Within RPBE, a titanium substitutional on silicon in RuSi (ruthenium monosilicide) [#221] (remark: not checked against measurements) is found to have a formation energy relative to the most stable Ti site in the extreme Ru-rich limit, where a native defect has zero formation energy of 0.00 eV, a formation energy relative to the most stable Ti site in the extreme Si-rich limit, where a native defect has zero formation energy of 0.51 eV and an E_f − E_f,min for Ti sites at mid-range chemical potentials of 0.00 eV.
A gold substitutional on indium in ZnInGaO4 (indium gallium zinc oxide) [#160] (modeled as ordered, q = +2 defects at 1E20/cm³, no phonon scattering by electrons or holes) was studied in HSE06 (partly with r2SCAN force constants) + T-matrix and Boltzmann transport (remark: the same calculation in r2SCAN missed its lab check on dopants that give free carriers; the defect's scattering is probably a little low; the change in the bonds probably reaches beyond the atoms calculated; the real, disordered material conducts heat much less well), where its mean phonon-defect scattering rate at 0.5 THz (force-constant perturbation only) equals 0.022 ns⁻¹, its mean phonon-defect scattering rate at 1 THz (force-constant perturbation only) equals 0.32 ns⁻¹, its mean phonon-defect scattering rate at 1.5 THz (force-constant perturbation only) equals 1.8 ns⁻¹, its mean phonon-defect scattering rate at 2 THz (force-constant perturbation only) equals 9.1 ns⁻¹, its mean phonon-defect scattering rate at 3 THz (force-constant perturbation only) equals 57 ns⁻¹ and its mean phonon-defect scattering rate at 4 THz (force-constant perturbation only) equals 95 ns⁻¹.
the Pd adatom on Si-terminated MnP-type PdSi(011) (ideal cut, lowest-energy termination) was studied in RPBE (remark: not checked against measurements; this ideal face wouldn't be stable in equilibrium), where its effective formation energy for the stoichiometric composition of the bulk at 300 °C, relative to that bulk equals 0.95 eV.
Within r2SCAN+rVV10, Pca2₁ Hf0.5Zr0.5O2 with 18.8% Ga on cation sites, compensated by vacancies on 4.69% of O sites (relaxed lattice parameters and positions (zero stress), one Hf13Zr13Ga6O61 SQS, no configurational averaging) is found to have a crystal volume per cation-sublattice site of 33.02 Å3 and a mean polar displacement of the anions from their fluorite sites of 0.200 Å.
the surface reaction Al(CH3)2(ads) + RuCl4(ads) → Al(CH3)2Cl(ads) + RuCl3(ads) on Al-terminated RuAl(100) was studied in harmonic transition-state theory on r2SCAN+rVV10//rev-vdW-DF2 (remark: the same calculation in rev-vdW-DF2 missed its lab check on barriers; a bond is so stretched that an adsorbate may be little more than its pieces), where its log₁₀(k_−1/s⁻¹), reverse step, per site with θ = 1 for each reacting adsorbate, T = 300 °C equals 4.3.
an O vacancy in a stack of amorphous Al2O3 between TiN(001) electrodes (8.7 Å from the electrode's outer plane at interface 2, in the amorphous Al2O3, at a site bonded to 3 Al, 8.6×10¹³ per cm²) was studied in LAK (remark: one site in one model; not checked against measurements), where its defect formation energy, E_F set by the metal electrode, μ from the total energy of the O2 molecule equals 6.63 eV, its scavenging energy of this site's O into the electrode onto an inner N site, the displaced N moving towards or into the interface (negative if favorable) equals 7.21 eV, its energy change on transferring O from this site to a pre-existing N vacancy in the gate metal (negative if favorable) equals 2.14 eV and its ΔE for O transfer from this site to the nearest interface (negative = exothermic) equals 1.95 eV.
the gas-phase ligand exchange Rh(cod)Cp + AlH3 → RhH(cod) + AlH2Cp (cod: 1,5-cyclooctadiene) was studied in PBE0-D3(BJ)//ωB97X-D3(BJ) (remark: not checked against measurements), where its ΔH of reaction at 298 K equals 116.4 kJ mol⁻¹.
the dissociation of adsorbed AlHCl into adsorbed AlH and Cl on W(110) was studied in optB88-vdW//rev-vdW-DF2 (remark: the same calculation in rev-vdW-DF2 missed its lab check), where its forward activation barrier from the adsorbed reactant equals 0.52 eV.
Within PBEsol (partly with r2SCAN force constants) + T-matrix and Boltzmann transport, a hydrogen substitutional on oxygen in β-gallium oxide [#12] (threefold-coordinated O site with two tetrahedral Ga neighbors, +1 charge state, free-carrier scattering neglected, defect concentration 1×10²⁰ cm⁻³, directionally averaged) (remark: the same calculation in r2SCAN missed its lab check on dopants that give free carriers; the defect's scattering is probably a little low; probably a little high, from the phonon mesh) is found to have a relative decrease in lattice thermal conductivity κ_L at 300 K of 9.4 % and an excess thermal resistivity at 300 K of 6.1 m K/kW.
gaseous Ni(N2) (name: (dinitrogen)nickel) was studied in ωB97M-V//ωB97X-D3(BJ) (remark: not checked against measurements; the double hybrid and the other functionals disagree), where its vertical EA equals 0.37 eV.
An O atom (bonded to 1 In and 3 Zn; 3.20 Å from the defect) at an O vacancy (charge 0; the missing O was bonded to 2 In and 2 Zn; nearest metals Zn at 1.6 Å, Zn at 1.8 Å, In at 1.9 Å, In at 2.8 Å and Zn at 2.9 Å) in amorphous In-Zn-O with In:Zn = 1:3 was studied in r2SCAN (remark: such values missed their lab check; a learned potential made the glass), where its NQCC C_Q for ¹⁷O equals -1.98 MHz and its asymmetry parameter η of the electric field gradient tensor equals 0.51.
Within r2SCAN+rVV10, one Bi atom on substrate-free monolayer 1H-WSe2 with an isolated O_Se point defect in the top Se sublayer (at the highest point of the minimum-energy path through the sheet) is found to have an out-of-plane position relative to the sheet centre plane of -1.08 Å, a Bader charge of Bi of 0.63 e, a Hirshfeld-partitioned spin magnetization on Bi of 0.18 μ_B, a total spin moment M_tot of 1 μ_B, a nearest-neighbor Bi–Se distance of 2.59 Å and a nearest-neighbor Bi–W distance of 2.65 Å.
SnO2 (P42/mnm) with a substitutional fluorine concentration of 1.7×10²¹ cm⁻³ (3.12% of the oxygen positions) (periodic arrangement of neutral dopant atoms, cell size and shape as in the undoped r2SCAN bulk) was studied in r2SCAN (remark: not checked against measurements), where its shift of the Fermi level relative to the conduction band edge due to spin-orbit coupling (rigid-band undoped host, same electron count) equals -0.001 eV.
The ligand transfer F* + AlCl(CH3)2 → Cl* + AlF(CH3)2, which hands Cl to a top Al atom (originally bonded to 5 F) on AlF3 in the amorphous phase (1.39 nm² supercell) was studied in rev-vdW-DF2//r2SCAN+rVV10 (remark: not checked against measurements; one site of one small amorphous model), where its adsorption energy of the reactant in the initial state, negative when bound equals -1.84 eV, its ΔE_rxn (separated reactants → separated products) equals 0.08 eV, its energy of the adsorbed product state with respect to the separated reactants equals -1.01 eV and its reaction energy of the product desorption step equals 1.10 eV.
N_Si at the 30° Shockley partial in Si (silicon) [#227] (Burgers vector 1/6⟨112⟩, line along ⟨110⟩, glide plane (111), core structure: glide set, with its core atoms paired along the line, one defect per 15.4 Å of line) was studied in HSE06 on r2SCAN geometries (remark: the same calculation in r2SCAN missed its lab check), where its E_b to the dislocation (E_b > 0 attractive), E_F − E_VBM = 0.16 eV equals 1.15 eV and its E_b to the dislocation (E_b > 0 attractive), E_F − E_VBM = 1.11 eV equals 1.09 eV.
Within RPBE//r2SCAN+rVV10, the reaction O-Hf(C5H5)(NMe2)2* + O3 → O-Hf(C5H5)(NMe2)(NMeCH2-OOOH)* (oxidant's insertion; following O-H* + HfCp(NMe2)3 → O-Hf(C5H5)(NMe2)2* + HNMe2; the grafted Hf is bonded to one O of the surface) on α-cristobalite SiO2(101) with 4.9 single silanols per nm² (1.63 nm² cell) (remark: not checked against measurements; a barrierless path may exist; a higher saddle may lie on the way; a lower path may exist; one determinant describes ozone poorly) is found to have a ΔE‡ measured from the infinitely separated reactants of -0.28 eV and a reverse activation barrier E_a(rev) of 1.35 eV.
Within r2SCAN+rVV10 on rescaled PBEsol geometries, the (1 1 -1) surface of MoSi2 (C11b structure, unreconstructed, vicinal to (110), lowest-energy edge termination in PBEsol at midway chemical potentials, whose least coordinated atom is Si with 5 neighbours, with 1 more Si atom per period than the crystal and its terraces would have) (remark: not checked against measurements) is found to have a surface energy γ (chemical potentials midway between the pure elements' limits) of 2.58 J/m2.
O bound to the Al vacancy in Al3Sc (scandium trialuminide) [#221] (O with 3 Al and 2 Sc neighbors, including Al vacancy formation, chemical potentials from gaseous O2 for O and the pure element for Al) was studied in r2SCAN+rVV10 on rescaled r2SCAN geometries (remark: not checked against measurements), where its E_sol (no ZPE) equals -1.93 eV and its solution energy E_sol with r²SCAN ZPE equals -1.92 eV.
An O atom (of a hydroxyl; neighbours In at 2.12 Å (which has 6 O), In at 2.12 Å (5 O), In at 2.38 Å (6 O); H at 0.978 Å; 0.98 Å from the defect) at interstitial H (charge +1; as a hydroxyl; nearest metals In at 2.3 Å, In at 2.6 Å, Zn at 2.6 Å, In at 2.6 Å and In at 2.8 Å) in amorphous phase of In-Ga-Zn-O with 4:1:1 cation stoichiometry was studied in r2SCAN (remark: not checked against measurements; a learned potential made the glass; without the cell's charged background, about 0.2 eV higher per unit of positive charge; with the core hole its sign may differ), where its initial-state chemical shift of the O 1s binding energy from its mean in the defect-free film equals 0.93 eV and its initial-state ΔBE(O 1s) vs. the same atom without the defect equals 1.79 eV.
A nitrogen interstitial defect in ReAl6 [#63] was studied in RPBE + defect scattering theory (remark: not checked against measurements; only the initial slope, as a whole at.% may add far less), where its direction-averaged residual resistivity per atomic percent in the dilute limit equals 46.1 μΩ cm per at.%.
aq. HO2⁻ oxidation of SiH(GeH3)(SiH3)-GeH3 (Si-Ge bond, cluster model for SiGe) (3 additional explicit water molecules, 1 M etchant, stepwise oxidation) was studied in ωB97M-V/SMD//B3LYP-D4 (remark: this method missed its lab check; ωB97M-V's barriers for Ge and SiGe are far above those from measured etch rates), where its electronic part (gas phase) of the Gibbs activation barrier at 25 °C equals -89.0 kJ mol⁻¹, its continuum solvation term of the activation Gibbs energy ΔG‡ at 25 °C equals 86.4 kJ mol⁻¹, its ΔZPE‡ at 25 °C equals 2.9 kJ mol⁻¹, its thermal enthalpy contribution to ΔG‡ at 25 °C equals 2.1 kJ mol⁻¹ and its entropic contribution (−TΔS‡) to the Gibbs free energy of activation at 25 °C equals 50.1 kJ mol⁻¹.
an isolated neutral Si–Nb atom pair (most stable electronic state found, E = 0 for the dissociated atoms) was studied in scalar-relativistic LDA (remark: not checked against measurements), where its pair potential V(r) at r = 1.8 Å equals -1.310 eV and its pair potential V(r) at r = 2 Å equals -3.339 eV.
Cl at the (11-22)[1-100] symmetric tilt grain boundary in hcp Ru (substituting for Ru, 4.23 solute atoms per nm²) was studied in LAK + Landauer transport (remark: the same calculation in r2SCAN missed its lab check on pure metals' clean boundaries; may not be converged), where its increase in resistance-area product over the clean boundary equals 0.271 fΩ m², its AR equals 0.665 fΩ m², its 1 − T̄ (T̄ = mean electron transmission probability) equals 52.8 % and its areal Landauer conductance equals 0.7940 ×10¹⁵ S/m².
The etch reaction MgCl2(s) + Hacnac(g) → MgCl(acnac)(g) + HCl(g) (acnac = 4-iminopent-2-en-2-olate) of MgCl2 (bulk) [R-3m] was studied in r2SCAN+rVV10, where its net reaction energy per atom removed equals 2.24 eV.
the reaction Rh(acac)(CO)2* → Rh(CH3C(O)CHC(CH2)O)(CO)2* + H* on Rh(111) precovered with 6.4 CH3 per nm² (1.57 nm² cell, acac: acetylacetonate) was studied in RPBE//rev-vdW-DF2 (remark: the barrier may be too high, as the path starts above the reactants' lowest state), where its forward activation barrier from the adsorbed reactant equals 2.34 eV, its E_TS − E(gas-phase reactant) equals 2.11 eV and its difference in gas-referenced transition-state energy between the covered and clean surfaces (covered − clean) equals 2.36 eV.
Within optB88-vdW//rev-vdW-DF2, a C5H5 overlayer on Si-terminated NbSi2(10-12) (supercell area of 1.53 nm²) (remark: not checked against measurements) is found to have an E_f per adsorbate at 4.6 nm⁻² (average, referenced to CH4(g) and H2(g)) of 5.57 eV.
gaseous AlMe2(O2CH) (name: (formato)dimethylaluminium) was studied in binary-encounter-Bethe (BEB) theory on Hartree-Fock orbitals with an ωB97M-V threshold (remark: not checked against measurements), where its total electron ionization cross section at 70 eV equals 12.6 Å², its total electron ionization cross section at 100 eV equals 12.5 Å², its total electron ionization cross section at 200 eV equals 10.1 Å², its total electron ionization cross section at 500 eV equals 6.04 Å² and its total electron ionization cross section at 1000 eV equals 3.69 Å².
Within PBEsol + harmonic transition-state theory on rescaled r2SCAN geometries and vibrations, fluorine diffusing interstitially in Ag (silver) [#225] (remark: not checked against measurements; most of the impurity would be trapped at vacancies, so a measured diffusivity would be lower) is found to have a base-10 logarithm of the diffusivity D (m²/s) at 100 °C of -10.7, a base-10 logarithm of the diffusivity D (m²/s) at 400 °C of -8.8, a base-10 logarithm of the diffusivity D (m²/s) at 800 °C of -7.9, an activation energy for diffusion from the Arrhenius slope at 400 °C of 0.32 eV and a log10 of the diffusion pre-exponential factor D_0 (m²/s) at 400 °C of -6.4.
polar Pca2₁ orthorhombic HfO2 ((001) film, -3% biaxial strain, homogeneous switching via the tetragonal phase) was studied in r2SCAN+rVV10 (remark: not checked against measurements), where its ferroelectric switching barrier equals 93.1 meV per formula unit and its ferroelectric polarization P_s along c, half of the total reversal 2P_s equals 63.7 μC/cm².
the gas-phase protolysis Ga(C2H5)3 + N2H4 → Ga(NH2NH)(C2H5)2 + C2H6 was studied in transition-state theory with Eckart tunneling on ωB97M-V//ωB97X-D3(BJ) (remark: this method missed its lab check on rates), where its base-10 logarithm of the limiting high-pressure rate constant k_∞ in cm³ molecule⁻¹ s⁻¹ at 100 °C equals -23.0, its base-10 logarithm of the limiting high-pressure rate constant k_∞ in cm³ molecule⁻¹ s⁻¹ at 200 °C equals -21.3, its base-10 logarithm of the limiting high-pressure rate constant k_∞ in cm³ molecule⁻¹ s⁻¹ at 300 °C equals -20.1 and its base-10 logarithm of the limiting high-pressure rate constant k_∞ in cm³ molecule⁻¹ s⁻¹ at 400 °C equals -19.2.
The etch step Cl2(g) → Cl (near the surface, with no covalent bond to it) + Cl (on its neighbour Ge), with the surface's Ge-Ge parted (the first reaction of Cl2 near the Ge-Ge back bond of (*Ge)3GeCl) on Ge(111) capped by a monolayer of Cl, one on each topmost Ge (1.25 nm² supercell) was studied in r2SCAN+rVV10 (remark: not checked against measurements; its electronic state is in doubt), where its E(product) − E(separated reactants) equals 1.22 eV.
AlMe2Cl adsorbed on bare NiO(100) (coverage 0.73 per nm², intact) was studied in r2SCAN+rVV10 (remark: no Hubbard U), where its Q_Bader(adsorbate), net equals 0.17 e, its adsorption-induced vacuum level shift equals 0.30 eV and its absolute Hirshfeld spin moment of the adsorbate equals 0.07 μ_B.